First-principles data

compound & case & functional & remark & ¹¹⁵In quadrupolar coupling constant C_Q [MHz] \\
\hline
amorphous InGaZnO$_4$ quenched at 270 K/ps & In atom (bonded to 5 O at 2.04 to 2.27 Å), sample 8, generated by quenching, no defect introduced & r2SCAN with semicore states & such values missed their lab check, which had only other elements; a learned potential made the glass & -299 \\